Computed values

- atomic I adsorbed on Si-terminated IrSi(011) (axes b < a < c) precovered with 8.3 I per nm², 1.57 nm² cell: rev-vdW-DF2 (remark: the layer rearranges into a higher form than its reference, and a lower one may exist) nearest surface Si distance from adsorbate I 2.69 Å
- SiHI2 on the Si-terminated RhSi(011) surface (MnP type, axes b < a < c) with a precoverage of 8.2 I per nm², 1.58 nm² surface supercell: rev-vdW-DF2 (remark: the layer rearranges into a higher form than its reference, and a lower one may exist) nearest surface Si distance from adsorbate I 2.75 Å, nearest surface Rh distance from adsorbate Si 2.40 Å, length of the longest I-Si bond within the adsorbed species 2.67 Å, length of the Si–H bond in the adsorbed state 1.50 Å